First-principles data

Sc2Te3 (scandium sesquitelluride) (Immm, No. 71) by r2SCAN meta-GGA → formation energy from the elements -1.42 eV atom⁻¹
Ta2WMo (P4/mmm) by r2SCAN meta-GGA → formation energy from the elements -0.14 eV atom⁻¹
Sn2SeSC2N2F2 (Pmn21) by rev-vdW-DF2 → formation energy from the elements -0.62 eV atom⁻¹
Ga10PdSr2 (I4/mmm, No. 139) by r2SCAN meta-GGA → formation energy from the elements -0.49 eV atom⁻¹